Crystal  Symmetry  Functional  AFQMC cohesive energy [eV per atom]  Ratio of the correlation contribution to the total cohesive energy [%]  expt.
Ag$_2$AlBO$_4$  I$\bar{4}$, No. 82  AFQMC on cohesion (with the RPA's size correction)  5.19  35  -
yttrium oxyselenide (Y$_2$O$_2$Se)  P$\bar{3}$m1, No. 164  AFQMC on cohesion (with the RPA's size correction)  6.82  28  -
LiSbSe$_2$  R$\bar{3}$m, No. 166  AFQMC on cohesion (with the RPA's size correction)  3.12  62  -
K2Ti2O5  C2/m  AFQMC on cohesion (with the RPA's size correction)  5.58  42  -
KYTe$_2$  R$\bar{3}$m, No. 166  AFQMC on cohesion (with the RPA's size correction)  4.16  30  -
BeCdSi2P4  I-4  AFQMC on cohesion (with the RPA's size correction)  3.87  45  -
NaZnP  P4/nmm, No. 129  AFQMC on cohesion (with the RPA's size correction)  2.48  51  -
cubic zinc(II) selenide  -  AFQMC on cohesion (with the RPA's size correction)  2.88  39  cohesive energy 2.58 eV per atom (printed per chemical bond, four bonds per atom pair)
Mg$_2$GeSiN$_4$  Pmn2$_1$, No. 31  AFQMC on cohesion (with the RPA's size correction)  4.927  41  -
K$_2$TeS$_4$  P1, No. 1  AFQMC on cohesion (with the RPA's size correction)  2.933  52  -
beta-strontium cyanamide  -  AFQMC on cohesion (with the RPA's size correction)  5.63  37  -
Mg$_4$ZnO$_5$  C2/m, No. 12  AFQMC on cohesion (with the RPA's size correction)  4.88  32  -
wolframite-type scandium niobate  -  AFQMC on cohesion (with the RPA's size correction)  7.03  36  -
Rb2KSbF6  Fm-3m  AFQMC on cohesion (with the RPA's size correction)  3.771  38  -
HgMoO4  I41/a  AFQMC on cohesion (with the RPA's size correction)  4.48  63.9  -
CuGeON  Pmc2$_1$, No. 26  AFQMC on cohesion (with the RPA's size correction)  4.459  50  -
Sr$_3$GeN$_3$  R$\bar{3}$, No. 148  AFQMC on cohesion (with the RPA's size correction)  4.14  52  -
CdI2-type magnesium iodide  -  AFQMC on cohesion (with the RPA's size correction)  2.741  36  cohesive energy 2.52 eV per atom (heats of formation)
PbS2  P-3m1  AFQMC on cohesion (with the RPA's size correction)  3.179  67  -
indium(III) fluoride (InF$_3$)  R$\bar{3}$c, No. 167  AFQMC on cohesion (with the RPA's size correction)  4.05  30.1  cohesive energy 4.31 eV per atom (heats of formation)
NaYZn$_2$F$_8$  I422, No. 97  AFQMC on cohesion (with the RPA's size correction)  4.50  24  -
Li$_4$B$_2$O$_5$  C2/c, No. 15  AFQMC on cohesion (with the RPA's size correction)  5.42  28  -
BaAgP  P6$_3$/mmc, No. 194  AFQMC on cohesion (with the RPA's size correction)  3.52  51  -
Sn$_4$TeSe$_3$  Pm, No. 6  AFQMC on cohesion (with the RPA's size correction)  3.418  58  -